compound  symmetry  system  method  remark  surface energy [J/m²]
AlWNbTi  No. 99  (110)-oriented surface, 4.6 Å film  r2SCAN+D3(BJ)-ATM  -  2.6
double perovskite NbScSr$_{2}$O$_{6}$  No. 14  (010)-oriented surface, 5.7 Å film  PBEsol  -  1.1
Zn$_{4}$Ca$_{3}$  No. 71  (010)-oriented surface, 8.8 Å film  MACE-MPA-0 (machine-learned potential)  -  0.7
Cd2OS  I-42d  (110) surface, 5.8 Å film  HSE06  -  0.5
eta-Sn$_{4}$Au  No. 68  (001)-oriented surface, 13.0 Å film  r²SCAN  -  0.5
Rh$_{2}$CaGe$_{2}$  No. 129  (100)-oriented surface, 4.2 Å film  r2SCAN+SOC  doubtful: it includes the strain energy of another functional's geometry  1.2
GaZn$_{4}$Pt$_{5}$  No. 123  (101)-oriented surface, 8.4 Å film  HSE06  doubtful: it includes the strain energy of another functional's geometry  1.7
Ni$_{4}$TiP$_{2}$  No. 136  (001)-oriented surface, 7.0 Å film  HISS  doubtful: it includes the strain energy of another functional's geometry  2.1
AuPd$_{4}$  No. 71  (001)-oriented surface, 20.8 Å film  SevenNet-0 (machine-learned potential)  -  1.5
CaNi2Ga2  P4/nmm  (100) surface, 4.1 Å film  WC  -  1.2
Bi$_{3}$Se$_{3}$O  No. 176  (0001)-oriented surface, 15.1 Å film  SevenNet-0 (machine-learned potential)  -  0.1
Cu$_{2}$Ag$_{3}$Co  No. 156  (11$\bar{2}$0)-oriented surface, 5.4 Å film  EAM (force field)  -  1.3
AlTaTi  No. 194  (10$\bar{1}$0)-oriented surface, 15.8 Å film  LDA  doubtful: it includes the strain energy of another functional's geometry  2.8
Pt$_{2}$CoRh  No. 166  (11$\bar{2}$0)-oriented surface, 8.1 Å film  HSE06  doubtful: it includes the strain energy of another functional's geometry  2.0
AgAuYCa  No. 216  (110)-oriented surface, 10.1 Å film  PET-OMat-S (machine-learned potential)  -  0.6
zinc-blende cadmium selenide  No. 216  (110)-oriented surface, 10.8 Å film  PET-OMat-S (machine-learned potential)  -  0.3
InAsF$_{6}$  No. 148  (11$\bar{2}$0)-oriented surface, 11.4 Å film  r²SCAN  -  0.1
Sn$_{4}$NiIr  No. 123  (101)-oriented surface, 14.5 Å film  r²SCAN  -  0.7
Ba5CaMg4  P4/mmm  (101) surface, 4.2 Å film  LDA  doubtful: it includes the strain energy of another functional's geometry  0.7
MgRuIrSn  F-43m  (110) surface, 4.4 Å film  SG4  doubtful: it includes the strain energy of another functional's geometry  1.8
In$_{2}$Ag$_{3}$Ca$_{2}$  No. 12  (100)-oriented surface, 15.3 Å film  r²SCAN  -  0.7
BaPt2Sb2  C2/m  (110) surface, 9.5 Å film  vdW-DF2  doubtful: it includes the strain energy of another functional's geometry  0.4
Y6GaTe5  C2/m  (010) surface, 6.4 Å film  r²SCAN  -  0.7
Rh$_{3}$MnZr$_{4}$  No. 123  (110)-oriented surface, 6.8 Å film  r²SCAN  -  1.5